{"formula": "slab of Ge(111) (surface site fractions ⅔ As and ⅓ P, lattice strain +0.7%)", "xc": "HSE06", "ionization potential [eV]": 5.24, "electron affinity energy [eV]": 4.69}